First-principles data

LDA on r2SCAN+rVV10 geometries predicts that a ferroelectric o-phase (Pca21) Hf0.5Zr0.5O2 (001) layer between two grounded Ti-terminated TiN (111) contacts (8 cation planes thick, ordered alloy, rock-salt TiN strained to fit the film, abrupt single-domain model, polarization counted from cubic fluorite, with 1 O removed for each outermost cation at its top interface, polarized toward the top interface) (remark: not checked against measurements; a band edge is near the Fermi level in r2SCAN+rVV10, so carriers may spill into the film; electrons in the film probably pin an interface's barrier; the reference film became distorted at an interface) has a shift of the top interface's electron barrier from the stoichiometric interface's of -0.14 eV.
r2SCAN+rVV10 predicts that an MFM capacitor at 0 V (ferroelectric: Pca21 Hf0.5Zr0.5O2 (111), both electrodes: Ir (111)) (6 cation planes thick, ordered alloy, fcc Ir strained to fit the film, abrupt single-domain model, polarization counted from cubic fluorite, with 1/2 O removed and 1/2 N added for each outermost cation at its top interface, polarized away from the top interface) (remark: not checked against measurements) has a shift of the top interface's electron barrier from the stoichiometric interface's of -0.15 eV.
PBEsol on r2SCAN+rVV10 geometries gives a short-circuited TiN(111)/Al0.67Sc0.33N(0001)/TiN(111) capacitor with a wurtzite film and Ti-terminated electrodes (8 cation planes thick, ordered alloy with zigzag chains of the rarer cation, rock-salt TiN strained to fit the film, abrupt single-domain model, with 1 N removed and 1 O added for each outermost cation at its top interface, polarized away from the top interface) (remark: not checked against measurements; the electrode is strained by up to 5.6%) a shift of the top interface's electron barrier from the stoichiometric interface's of 0.27 eV.
r2SCAN+rVV10 gives the Mo(110)/wz-Al0.67Sc0.33N(0001)/Mo(110) heterostructure under short-circuit conditions (8 cation planes thick, ordered alloy with zigzag chains of the rarer cation, bcc Mo strained to fit the film, abrupt single-domain model, with Al in place of all the outermost cations at its top interface, polarized toward the top interface) (remark: not checked against measurements) a shift of the top interface's electron barrier from the stoichiometric interface's of -0.07 eV.